Calculated properties

r2SCAN+D3(BJ) run on scandium(III) selenide (Sc2Se3) (space group P-3m1, trigonal) finished: m_h* (harmonic average over directions) = 0.689 m_e
r2SCAN meta-GGA run on MgZrF6 (space group R-3) finished: formation energy = -3.97 eV/atom